Computed values

According to r²SCAN with spin-orbit coupling, Ca3PbSe4 in Pm-3m, no. 221 has an energy gap from the r2SCAN meta-GGA with spin-orbit interaction of 0.22 eV. At the r²SCAN with spin-orbit coupling level, LuZnPS in P6_3mc, no. 186 shows an energy gap from the r2SCAN meta-GGA with spin-orbit interaction of 1.26 eV. According to r²SCAN with spin-orbit coupling, Sr2Cd3I10 in R-3m, no. 166 has an energy gap from the r2SCAN meta-GGA with spin-orbit interaction of 2.62 eV. At the r²SCAN with spin-orbit coupling level, Hg3F2 in Cmce, no. 64 shows an energy gap from the r2SCAN meta-GGA with spin-orbit interaction of 1.28 eV.